Simulation summary

Formula; Symmetry; Theory; Result
uranium arsenide UAs; R-3m, rhombohedral; r2SCAN; "resistivity times mean free path along worst axis 32.9 ×10⁻¹⁶ Ω m²; spin polarisation of current -27 %"
TaNiCu2 intermetallic; Pmmn, orthorhombic; r2SCAN; resistivity times mean free path along worst axis 28.5 ×10⁻¹⁶ Ω m²
barium strontium platinum boride Ba2SrPt7B2; R-3m, rhombohedral; r2SCAN; resistivity times mean free path along worst axis 52.3 ×10⁻¹⁶ Ω m²
Zr3Ga7 intermetallic; C2/m, monoclinic; r2SCAN; resistivity times mean free path along worst axis 18.9 ×10⁻¹⁶ Ω m²
RuRh2Al3 intermetallic; P4/mmm, tetragonal; r2SCAN; resistivity times mean free path along worst axis 19.3 ×10⁻¹⁶ Ω m²
La2AgZn7; P-4m2; r2SCAN; resistivity times mean free path along worst axis 20.1 ×10⁻¹⁶ Ω m²
MgZn6Ga12 intermetallic; R-3, rhombohedral; r2SCAN; resistivity times mean free path along worst axis 14.2 ×10⁻¹⁶ Ω m²
FrCs8 intermetallic; I4/mmm, tetragonal; r2SCAN; resistivity times mean free path along worst axis 39.0 ×10⁻¹⁶ Ω m²
V4AuGa; Cmmm; r2SCAN; resistivity times mean free path along worst axis 31.1 ×10⁻¹⁶ Ω m²
La2PdAu3Ga4 intermetallic; P-4m2, tetragonal; r2SCAN; resistivity times mean free path along worst axis 59.6 ×10⁻¹⁶ Ω m²
Hf6RhIr5 intermetallic; C2/m, monoclinic; r2SCAN; resistivity times mean free path along worst axis 45.6 ×10⁻¹⁶ Ω m²
Sc5Si2Te2; Cmce, orthorhombic; r2SCAN; "resistivity times mean free path along worst axis 41.2 ×10⁻¹⁶ Ω m²; spin polarisation of current 12 %"